First-principles data

[DFT (PBEsol)] Si2SO3 in C2, No. 5: compression modulus = 29 GPa
[r2SCAN meta-GGA] LiAg2NbSe3S in Cm, No. 8: effective mass of electrons = 1.24 m₀